{"formula": "zinc-blende Si0.5Ge0.5", "case": "defect pair of Ga incorporated on the Si sublattice and a Si-site vacancy, ordered-alloy cell, N↑ − N↓ equivalent to 0 μB with defect charge +1 and 1 μB with defect charge 0", "xc": "DD-r²SCAN", "remark": "the same atoms are lower as another defect", "mass-weighted structural difference ΔQ = (Σ m_i ΔR_i²)^½ between charge states +1 and 0 [amu^½ Å]": 5.66, "maximum atomic displacement between charge states +1 and 0 [angstrom]": 0.50}
{"formula": "bare CoSi2(111), ending in a Si-Co-Si trilayer", "case": "surface Co atom (bonded to 7 Si, and to C of the adsorbate; 0.7 Å below the adsorbate-free surface's top heavy atom) beside intact adsorbed CO2, coverage 0.91 per nm²", "xc": "r²SCAN+rVV10", "shortest Co–Si bond [angstrom]": 2.28, "longest Co-Si bond distance [angstrom]": 2.34, "bond length between surface Co and adsorbate C [angstrom]": 1.85}
{"formula": "amorphous InGaZnO4 of low density (5.53 g/cm³)", "case": "Zn atom (neighbours O at 1.91, 1.92 and 1.98 Å; H at 1.75 Å; nearest metal Zn at 3.09 Å; 1.75 Å from the defect) at interstitial H (charge 0; as H on metal; nearest metals Zn at 1.7 Å, Zn at 1.8 Å, Ga at 3.1 Å, Zn at 3.4 Å and Ga at 3.6 Å)", "xc": "LAK on r²SCAN geometries", "remark": "a learned potential made the glass; the structure isn't a minimum in HSE06; the isotropic part lacks core polarization; this form is never the stable one in HSE06", "isotropic value of the ⁶⁷Zn hyperfine A tensor [MHz]": -25.6, "smallest-magnitude principal component of the zinc-67 hyperfine interaction [MHz]": -8.5, "intermediate-magnitude ⁶⁷Zn A-tensor principal component [MHz]": -28.2, "zinc-67 principal hyperfine parameter A of largest magnitude [MHz]": -40.1}
{"formula": "Nb2N", "sg": "P-31m", "case": "H trapped at a vacancy of N, the lowest of the inequivalent N sites, H next to 6 Nb", "xc": "r²SCAN", "remark": "rough, from a coarse k-mesh", "trace of the relaxation volume tensor [Å^3]": -1.3}
{"formula": "CH2CNCH2 adsorbate on NiSi2(111), Si-terminated", "xc": "rev-vdW-DF2", "minimum adsorbate–surface C–Si distance [angstrom]": 1.92, "minimum adsorbate–surface C–Ni distance [angstrom]": 2.11, "adsorbate C–H bond length [angstrom]": 1.10, "C–C bond length in the adsorbate [angstrom]": 1.48, "longest carbon-nitrogen bond length in the adsorbate [angstrom]": 1.43}
{"formula": "gaseous CF3CH2I⁻", "case": "doublet, anion of: 1,1,1-trifluoro-2-iodoethane", "xc": "ωB97X-D3(BJ)", "zero-point vibrational energy [eV]": 1.053, "min. harmonic vib. freq. [cm-1]": 46, "highest harmonic vibrational frequency [cm-1]": 3316}
{"formula": "H⁺ release from aqueous [Ce(OH)3(H2O)4]⁺ with elimination of H2O to form dissolved [Ce(OH)4(H2O)2]", "xc": "LC-ωPBE-D3(BJ)/SMD//B3LYP-D4 with no outer waters and a literature proton hydration energy", "remark": "the same calculation in ωB97M-V/SMD missed its lab check; the method's mean absolute error on like measurements is 4.1 log units", "−log₁₀ K_a (T = 25 °C)": 7.3}
{"formula": "monoclinic HfO2", "sg": "P21/c", "case": "Y on Hf's site, charge 0, spin 1/2, about C1 symmetry", "xc": "HSE", "remark": "a lower, rearranged state exists", "net unpaired spin on all hafnium atoms combined [electrons]": -0.03, "net unpaired spin on all oxygen atoms combined [electrons]": 1.04, "net unpaired spin on all yttrium atoms combined [electrons]": -0.01}